Simulation summary

At the r2SCAN+U level, Ni7O8 (space group C2/m, No. 12) shows a modulus of elasticity in shear of 96 GPa and an E of 245 GPa.
According to r²SCAN, rubidium bismuth molybdate (space group P21/c, No. 14) has a modulus of elasticity in shear of 22 GPa and an E of 56 GPa.
At the r²SCAN level, Cu3Zn2AsO6 (space group R-3c) shows a modulus of elasticity in shear of 55 GPa and an E of 147 GPa.
According to r²SCAN, GeMn2O8Zn2 (space group C2/m, No. 12) has a modulus of elasticity in shear of 53 GPa and an E of 144 GPa.
According to r²SCAN, AlBaBiO6Sr (space group F-43m, No. 216) has a modulus of elasticity in shear of 96 GPa and an E of 238 GPa.
According to r2SCAN+rVV10, Bi12Br4LaSr15 (space group I4/mmm, No. 139) has a modulus of elasticity in shear of 11 GPa and an E of 30 GPa.
At the GGA-PBEsol level, RhSn (space group P-62m, No. 189) shows a modulus of elasticity in shear of 72 GPa and an E of 187 GPa.
According to r²SCAN, O16V13 (space group I-43m, No. 217) has a modulus of elasticity in shear of 78 GPa and an E of 205 GPa.
At the r²SCAN level, NaSe4Y3 (space group Cmmm, No. 65) shows a modulus of elasticity in shear of 41 GPa and an E of 102 GPa.
At the r2SCAN+rVV10 level, Y5Ru2Bi (space group I4/mcm) shows a modulus of elasticity in shear of 24 GPa and an E of 65 GPa.
According to r2SCAN+rVV10, Rb4Sr28Sn11Bi28 (space group P23) has a modulus of elasticity in shear of 12 GPa and an E of 31 GPa.
At the r²SCAN level, N3Ta2TiW2 (space group I4/mmm, No. 139) shows a modulus of elasticity in shear of 176 GPa and an E of 448 GPa.
At the r²SCAN level, ordered Sn0.5Ge0.5Te (space group R3m, No. 160) shows a modulus of elasticity in shear of 13 GPa and an E of 32 GPa.
At the r2SCAN+U level, MoNbO4 (space group I41md, No. 109) shows a modulus of elasticity in shear of 82 GPa and an E of 219 GPa.
According to r²SCAN, cadmium indium sulfide (space group Fd-3m, No. 227) has a modulus of elasticity in shear of 24 GPa and an E of 66 GPa.
According to r²SCAN, ErMg2S3 (space group P-3m1) has a modulus of elasticity in shear of 55 GPa and an E of 136 GPa.
According to r²SCAN, AgGa2AsS2 (space group Cmc21) has a modulus of elasticity in shear of 26 GPa and an E of 70 GPa.
According to GGA-PBEsol, AlGe5Ni3Zn (space group Immm, No. 71) has a modulus of elasticity in shear of 49 GPa and an E of 130 GPa.
According to r2SCAN+rVV10, Ca2AgBi (space group Fm-3m) has a modulus of elasticity in shear of 27 GPa and an E of 67 GPa.
According to r2SCAN+rVV10, BiCa2 (space group I4/mmm, No. 139) has a modulus of elasticity in shear of 28 GPa and an E of 66 GPa.
At the r2SCAN+U level, FeO3Sb (space group Cmc21, No. 36) shows a modulus of elasticity in shear of 40 GPa and an E of 102 GPa.
According to r²SCAN, Cd2Si3Se7S (space group Cm) has a modulus of elasticity in shear of 6 GPa and an E of 17 GPa.
At the r²SCAN level, PdAl3O6H2 (space group P-3m1) shows a modulus of elasticity in shear of 89 GPa and an E of 234 GPa.
At the r2SCAN+rVV10 level, AlB2Re2 (space group Cmmm, No. 65) shows a modulus of elasticity in shear of 148 GPa and an E of 383 GPa.